Calculations on N on O's site next to interstitial F in monoclinic ZrO2 in P21/c (charge -1, spin 1/2, on the O site with 3 Zr at a mean 2.09 Å, about C1 symmetry, nucleus: Zr with 6 O at 2.08 to 2.32 Å, 1 N at 2.12 Å and 1 F at 2.28 Å, 2.12 Å from the atom with the most spin) with r2SCAN on HSE06 geometries (remark: this charge is never the stable one; the sign means little, as η is near 1) yield a quadrupolar coupling constant of ⁹¹Zr of 17.6 MHz.

With transition-state theory on HSE06-D3(BJ)//r2SCAN+rVV10, we obtain for the reaction SiHCl2* → SiHCl* + Cl* (decomposition of an adsorbed fragment; the group's Cl moves to a surface Ge atom that is three or more bonds from its site, and its Si atom bonds to a surface Ge atom that is two bonds from its site) at the two atoms of one dimer (Ge-SiHCl2 and Ge-H) on otherwise clean Ge(001)-2×1 (2.56 nm² cell) (remark: r2SCAN+rVV10 missed its lab check on barriers; a state with two lone dangling bonds may have a lower, spin-polarized form; the reference surface relaxed to a lower form) a log10 of the rate constant in s⁻¹ at 300 °C of 1.9, a log10 of the rate constant in s⁻¹ at 400 °C of 3.5 and a log10 of the rate constant in s⁻¹ at 500 °C of 4.7.

Calculations on Si on La's site next to interstitial H in hexagonal La2O3 in P-3m1 (charge +2, C1 but nearly Cs symmetry, local vibrational mode: the highest of 7, mainly a stretch of O-H) with RPBE at r2SCAN's lattice (remark: may depend on the cell's size and k-points) yield a harmonic vibrational frequency of 3470 cm⁻¹.

With r2SCAN+rVV10, we obtain for a surface O atom (bonded to H and 2 Al, and to Al of the adsorbate; donating 2 H bonds to O; level with the adsorbate-free surface's top heavy atom) beside the adsorbed product of the step O-AlMe(OiPr)* + H2O2 → O-Al(OMe)(OiPr)* + H2O (earlier: AlMe2(OiPr) monomer binds at O-H and loses Me as CH4) on hydroxylated α-Al2O3(0001), with 15.3 bridging OH per nm² (coverage 0.73 per nm²) (remark: the product may have lower forms) a bond length d(O-H) of 0.98 angstrom, a shortest O–Al bond length of 1.86 angstrom, an O-Al bond length (max) of 1.95 angstrom, an O(surface)-Al(adsorbate) bond distance of 2.23 angstrom and a shortest H···O distance as hydrogen-bond donor of 2.00 angstrom.

With r2SCAN-D4/SMD//B3LYP-D4, we obtain for the aqueous cleavage of the Si-N bond of Si(OH)3-NHSi(NH2)3 (a cluster model of silicon nitride) by HF2⁻ (3 further explicit waters, etchant at 1 mol/L, associative path) (remark: this method missed its lab check; the vibrations don't confirm a saddle) a ΔG of TS2 vs. separated reactants (Si–N cleavage, 25 °C) of -0.8 kJ mol⁻¹.

With ωB97M-V with measured sublimation enthalpies and rev-vdW-DF2's formation energy of the solid, we obtain for the reaction Ni(iPr-amd)2(g) + AlH(CH3)2(g) → NiAl(s) + HiPr-amd(g) + CH3CHCH2(g) + CH3CCH(g) + CH3CN(g) + HCN(g) + 5/2 H2(g) + CH4(g) (HiPr-amd: N,N'-diisopropylacetamidine, iPr-amd: N,N'-diisopropylacetamidinate) (remark: this method missed its lab check) a heat of reaction at 298 K (ΔH) of 2.14 eV.

Calculations on the reaction ZrCp2Cl* → ZrCpCl* + (Cp)* on Si-terminated ZrSi2(021) (axes c < a < b) with harmonic transition-state theory on RPBE//rev-vdW-DF2 (remark: DFT didn't follow the whole path) yield a log10 of the forward rate constant in s⁻¹ at 200 °C of 1.5, a log10 of the forward rate constant in s⁻¹ at 300 °C of 3.6, a log10 of the forward rate constant in s⁻¹ at 400 °C of 5.1 and a log10 kb (s⁻¹ per site, unit coverages) at 300 °C of 1.2.

With LAK on r2SCAN geometries, we obtain for an O atom (neighbours Ga at 1.86 Å (which has 4 O), Ga at 1.96 Å (4 O), Zn at 2.06 Å (5 O), Ga at 2.13 Å (6 O); 2.61 Å from the defect) at an O vacancy holding one H (charge +1; as H on metal; the missing O was bonded to 3 Ga; nearest metals Ga at 1.8 Å, Ga at 2.1 Å, Ga at 2.9 Å, Ga at 3.1 Å and Ga at 3.7 Å) in amorphous gallium-zinc oxide (5:1 Ga:Zn) (remark: such values missed their lab check; a learned potential made the glass; includes a lasting rearrangement of the glass) a ¹⁷O quadrupolar coupling constant C_Q of 2.75 MHz and a quadrupole asymmetry parameter η of 0.56.

With r2SCAN+rVV10, we obtain for the reaction B(CH3)3(g) → B(CH3)2* + CH3* (dissociative adsorption) at the two atoms of one dimer (bare Si and bare Si) on 2×1-reconstructed Si(001) with all other surface sites terminated by Cl (calculated in a cell of 2.36 square nanometers) (remark: its k-points omit Γ, so the gap may be too wide) a calculated thin-slab band gap with surface states for the starting surface of 1.16 eV, a calculated thin-slab band gap including surface states at the transition state of 1.41 eV and a calculated gap between the highest occupied and lowest unoccupied levels of the thin slab bearing the adsorbed products (surface states included) of 1.84 eV.

Calculations on a Si dangling bond (backed by two Si and one Ge, a model of the Pb1 centre) near the interface of SiO2/Si0.75Ge0.25(001) interface with the Si0.75Ge0.25 strained to Si (1.0 Å into the Si0.75Ge0.25 from interface 1, total charge 0, reaction: Si-H + HCl → Si-Cl + H2) with RPBE (remark: one path at one site in one model; not checked against measurements) yield a forward activation energy of 1.05 eV, an activation energy for the reverse reaction, Ea,r of 0.79 eV and an energy of the final state relative to the initial state of 0.26 eV.

With LC-ωPBE-D3(BJ)/SMD//B3LYP-D4 with no outer waters and a literature proton hydration energy, we obtain for H⁺ release from aqueous [VO2(C4H6O6)(H2O)3]⁺ with elimination of H2O to form dissolved [VO(C4H4O6)(OH)(H2O)2] (ligand, in any protonation state: L-tartrate) (remark: the same calculation in ωB97M-V/SMD missed its lab check; the method's mean absolute error on like measurements is 4.1 log units) a −log Ka at 25 °C of -10.3.

Calculations on an excess chlorine atom in a-Ta4N (averaged over the simulated samples, no tunneling contribution) with PBEsol + harmonic transition-state theory on rescaled r2SCAN geometries and vibrations (remark: not checked against measurements; a most stable site has a host atom moved to another place, and a lower one may have been missed; for H in metallic glasses such barriers are mostly above the measured ones; a learned potential made the glass; may be off by several orders of magnitude) yield a decimal logarithm of diffusivity D in m²·s⁻¹ at T = 25 °C of -52.6, a decimal logarithm of diffusivity D in m²·s⁻¹ at T = 100 °C of -43.4 and a decimal logarithm of diffusivity D in m²·s⁻¹ at T = 400 °C of -27.1.